Task: estimate the r2SCAN+rVV10//rev-vdW-DF2 result for CH3CH(CH3)OH on Ir(111) in the presence of preadsorbed Cp (1.9 × 10¹⁴ cm⁻²) (surface cell area 1.61 nm²) (remark: the same calculation in rev-vdW-DF2 missed its lab check on clean surfaces; the layer has a lower arrangement that the search missed).
Answer: binding energy to the surface (negative if bound) -0.87 eV

Q: What does optB88-vdW//rev-vdW-DF2 give for SiH3CH3 adsorbed on Si-terminated tetragonal MoSi2(112) precovered with 2.4 (CH3)3CN per nm² (1.65 nm² cell) (remark: the same calculation in rev-vdW-DF2 missed its lab check on clean surfaces)?
A: The binding energy to the surface (negative if bound) is -0.41 eV.

Task: estimate the ωB97M-V//r2SCAN+rVV10 result for SiMe3Cl adsorbed on α-cristobalite SiO2(101) with 4.9 NH2 per nm² (intact molecule, surface coverage 0.61 nm^-2) (remark: not checked against measurements; the surface is metastable, as it has a lower form).
Answer: ΔE_ads (negative means binding) -0.52 eV

Q: What does RPBE//rev-vdW-DF2 give for adsorbed Al(acac)(CH3)2 on platinum (111) (acac: acetylacetonate) (remark: the same calculation in rev-vdW-DF2 missed its lab check; a bond is so stretched that an adsorbate may be little more than its pieces; some starts fell apart, so it may be short-lived)?
A: The binding energy to the surface (negative if bound) is 0.63 eV and the E_form using solid Al and CH4, H2O and H2 gases as references is 6.42 eV.

Q: What does r2SCAN+rVV10//rev-vdW-DF2 give for MoF5* on C2H5-precovered Mo(110), 3.6 C2H5 nm⁻² (surface cell area 1.12 nm²) (remark: the same calculation in rev-vdW-DF2 missed its lab check on clean surfaces; it may split as it lands)?
A: The binding energy to the surface (negative if bound) is -4.92 eV.

Task: estimate the RPBE//rev-vdW-DF2 result for N2H4 adsorbed on Rh(111) precovered with 11.9 F per nm² (1.01 nm² cell) (remark: the same calculation in rev-vdW-DF2 missed its lab check on clean surfaces).
Answer: binding energy to the surface (negative if bound) -1.90 eV and shift in adsorption energy vs. the clean surface (positive if weaker) -1.30 eV

Task: estimate the RPBE-D3//r2SCAN+rVV10 result for WF6 adsorbed on graphite(0001) (coverage 0.77 per nm², intact) (remark: not checked against measurements).
Answer: ΔE_ads (negative means binding) -0.39 eV

Q: What does vdW-DF2 give for NO on the bare palladium (111) surface (intact molecule, surface coverage 0.95 nm^-2) (remark: the same calculation in r2SCAN+rVV10 missed its lab check)?
A: The ΔE_ads (negative means binding) is -1.88 eV.

Q: What does rev-vdW-DF2 give for PtF6 adsorbed on Si-terminated PtSi(011) (axes b < a < c) precovered with 5.7 I per nm² (surface cell area 1.58 nm²) (remark: this method missed its lab check on clean surfaces; the surface itself rearranges; includes a transfer of charge that depends on the cell, and is probably overstated; an adsorbed state may be short-lived; only a state on top of the layer, and a chemisorbed one may have been missed)?
A: The binding energy to the surface (negative if bound) is -2.68 eV.

Q: What does optB88-vdW//rev-vdW-DF2 give for H2 on Ru(10-15) precovered with 2.4 ethylbenzene molecules per nm² (1.69 nm² cell, PhEt: ethylbenzene) (remark: the same calculation in rev-vdW-DF2 missed its lab check on clean surfaces; an adsorbed state may be short-lived; it may split as it lands)?
A: The binding energy to the surface (negative if bound) is -0.11 eV.

Q: What does optB88-vdW//rev-vdW-DF2 give for CH3 adsorbed on Si-terminated IrSi(011) (axes b < a < c) precovered with 2.5 CH2CHCH2 per nm² (surface cell area 1.57 nm²) (remark: the same calculation in rev-vdW-DF2 missed its lab check on clean surfaces; the layer rearranges into a higher form than its reference, and a lower one may exist)?
A: The binding energy to the surface (negative if bound) is -2.36 eV and the shift in adsorption energy vs. the clean surface (positive if weaker) is 0.29 eV.

Task: estimate the r2SCAN+rVV10 result for CHF3 on an a-HfO2 slab with a surface density of 6.7 F per nm² (intact molecule, surface coverage 0.84 nm^-2) (remark: not checked against measurements; one small patch, and a learned potential made the glass; the surface is metastable, as it has a lower form).
Answer: ΔE_ads (negative means binding) -0.69 eV

Task: estimate the HSE06-D3//r2SCAN+rVV10 result for OH on an initially clean (110) surface of GaSb (intact molecule, surface coverage 0.63 nm^-2) (remark: the same calculation in r2SCAN+rVV10 missed its lab check).
Answer: ΔE_ads (negative means binding) -2.69 eV

Q: What does RPBE//rev-vdW-DF2 give for CH3CH(CH3)NCHCHNC(CH2)CH3 adsorbed on the (010) surface of NiSi with mixed Ni/Si termination (lattice parameters b < a < c) (remark: the same calculation in rev-vdW-DF2 missed its lab check; may include a sideways shift of the top layer, which this method favours)?
A: The binding energy to the surface (negative if bound) is -2.10 eV and the energy of formation from CH4(g), NH3(g) and H2(g) is 8.74 eV.

Task: estimate the rev-vdW-DF2 result for RuCp2 adsorbed on bare β-Mo2N(001) (intact molecule, surface coverage 0.69 nm^-2) (remark: the same calculation in r2SCAN+rVV10 missed its lab check; partly dissociated, with a bond stretched by over 18%; the surface is metastable, as it has a lower form).
Answer: ΔE_ads (negative means binding) -2.32 eV

Q: What does r2SCAN+rVV10//rev-vdW-DF2 give for AlH(CH3)2/Al3Ta(110) (Al-terminated, Al precoverage 17.2 nm⁻²) (surface cell area 1.4 nm²) (remark: the same calculation in rev-vdW-DF2 missed its lab check on clean surfaces)?
A: The binding energy to the surface (negative if bound) is -1.25 eV and the shift in adsorption energy vs. the clean surface (positive if weaker) is 0.71 eV.

Q: What does r2SCAN+rVV10//rev-vdW-DF2 give for SiCl4 adsorbed on Si-terminated CoSi2(111) precovered with 16.1 Si per nm² (1.12 nm² cell) (remark: the same calculation in rev-vdW-DF2 missed its lab check on clean surfaces)?
A: The binding energy to the surface (negative if bound) is -0.38 eV and the shift in adsorption energy vs. the clean surface (positive if weaker) is 0.03 eV.

Task: estimate the r2SCAN+rVV10//rev-vdW-DF2 result for CH3NCH2/NbSi2(10-12) (Si-terminated, Si precoverage 13.7 nm⁻²) (surface cell area 1.53 nm²) (remark: the same calculation in rev-vdW-DF2 missed its lab check on clean surfaces; the surface itself rearranges; the layer rearranges into a lower form than its reference).
Answer: binding energy to the surface (negative if bound) -2.13 eV and shift in adsorption energy vs. the clean surface (positive if weaker) -0.16 eV

Q: What does RPBE//rev-vdW-DF2 give for Ni(CH2CHCH2)2 adsorbed on Ni-terminated δ-Ni2Si(100) (axes b < a < c) precovered with 22.9 Ni per nm² (surface cell area 1.05 nm²) (remark: the same calculation in rev-vdW-DF2 missed its lab check on clean surfaces; close to its periodic image, so may depend on the cell's size; an adsorbed state may be short-lived)?
A: The binding energy to the surface (negative if bound) is -1.82 eV and the shift in adsorption energy vs. the clean surface (positive if weaker) is -0.45 eV.

Task: estimate the ωB97M-V//r2SCAN+rVV10 result for GaN(0001) with NH2 on three of every four top Ga atoms and NH3 on the fourth, with adsorbed HCOOH (intact molecule, surface coverage 0.95 nm^-2) (remark: not checked against measurements; the slab has an unscreened polarization field; at best metastable, as a reacted form is lower in r2SCAN+rVV10).
Answer: ΔE_ads (negative means binding) -0.55 eV

Q: What does rev-vdW-DF2 give for the CH2CH2CH2CH2CH2 ring adsorbed on Si/Ti-terminated Ti5Si3(0001) (remark: this method missed its lab check; the program warned about an electronic state)?
A: The binding energy to the surface (negative if bound) is -0.64 eV and the reaction energy of formation from gaseous CH4 and gaseous H2 is 2.82 eV.

Task: estimate the ωB97M-V//r2SCAN+rVV10 result for SiMe3Cl adsorbed on bare β-Si3N4(10-10) (intact molecule, surface coverage 0.76 nm^-2) (remark: not checked against measurements; at best metastable, as a reacted form is lower in r2SCAN+rVV10).
Answer: ΔE_ads (negative means binding) -1.51 eV

Q: What does r2SCAN+rVV10 give for NF3 on anatase TiO2(101) fluorinated to 5.2 nm⁻² terminal F plus 5.2 nm⁻² bridging F (intact molecule, surface coverage 0.86 nm^-2) (remark: not checked against measurements)?
A: The ΔE_ads (negative means binding) is -0.24 eV.

Q: What does optB88-vdW//rev-vdW-DF2 give for Al(C2H5)3 adsorbed on Al-terminated θ-CuAl2(001) precovered with 1.1 iPr-amd per nm² (1.83 nm² cell, iPr-amd: N,N'-diisopropylacetamidinate) (remark: the same calculation in rev-vdW-DF2 missed its lab check on clean surfaces; the surface itself rearranges; the layer rearranges into a higher form than its reference, and a lower one may exist)?
A: The binding energy to the surface (negative if bound) is -1.35 eV.